## CaHg2CdF8 (space group I-4m2, tetragonal)
r2SCAN results
energy separation between the two highest valence bands: 0.09 eV

## Zr5Ni4P4 (space group I4/m, tetragonal)
r2SCAN results
ε″ (interband, 3 eV): 13
ε″ (interband, 5 eV): 10

## YSc2IrO8 (space group Cmmm)
r2SCAN results
Drude plasma frequency: 0.96 eV
Fermi-surface rms average of v_F: 1.58 ×10⁵ m/s
ρλ: 89.3 ×10⁻¹⁶ Ω m²
lowest Drude plasma frequency: 0.24 eV
Drude plasma energy (maximum over directions): 1.19 eV
ρ × λ (best axis): 59.0 ×10⁻¹⁶ Ω m²

## K2Li2ThTe4 (space group C2/m, monoclinic)
r²SCAN + SOC results
VB spin splitting: 0.00 meV
linear-in-k valence-band spin-splitting parameter: 0.00 eV Å
SOC-induced conduction-band spin splitting: 0.00 meV
conduction-band spin-splitting constant α: 0.00 eV Å

## Gd2SiO4Te (space group Pbcm, orthorhombic)
r2SCAN results
abs(m_spin) on Gd (SOC): 6.88 Bohr magnetons

## TaNb2Ge6 (space group C222)
r2SCAN results
absolute value of the nuclear quadrupole coupling constant of niobium: 12.9 MHz
highest NQR transition frequency for Nb: 2.14 MHz

## SrAg2TiS4 (space group I222, orthorhombic)
r2SCAN results
effective mass of electrons: 1.20 mₑ

## HfMnSi2 (space group Pbam, orthorhombic)
r2SCAN results
average Bader charge of Hf: 1.51 e
average Bader charge of Mn: 0.00 e
average Bader charge of Si: -0.75 e

## YMoFe11 (space group Imm2, orthorhombic)
r2SCAN results
n(Y 4d) per atom summed over filled states: 2.4
normalized first moment of the occupied Y 4d projected density of states about E_F: -2.30 eV
n(Mo 4d) per atom summed over filled states: 5.4
normalized first moment of the occupied Mo 4d projected density of states about E_F: -2.84 eV
n(Fe 3d) per atom summed over filled states: 6.7
normalized first moment of the occupied Fe 3d projected density of states about E_F: -2.49 eV

## Ga2SbTe4Cl7 (space group P21/c, monoclinic)
r²SCAN+rVV10 shifted to the HSE06 gap results
calculated blueshift of the absorption onset from the bandgap: 0.02 eV
direct absorption onset at α = 10 μm⁻¹: 1.99 eV
direct absorption coefficient at 589 nm: 6.1 per μm
photovoltaic efficiency limit of a 0.5 μm film from direct optical transitions: 24.3 %

## LaAu4Zn9 (space group I4/mcm)
r2SCAN results
V/N: 16.7 Å3/atom

## Rb2NiBr6 (space group Fm-3m, cubic)
r²SCAN+U+rVV10 results
V/N: 29.0 Å3/atom